DFT results

Task: estimate the PBEsol+D3(BJ) result for Ge6Se7S5 (#1) (remark: doubtful: it includes the strain energy of another functional's geometry).
Answer: energy of mixing ΔE_mix (reference states: GeSe2 and GeS2, both in space group Fdd2) -2.075 meV per atom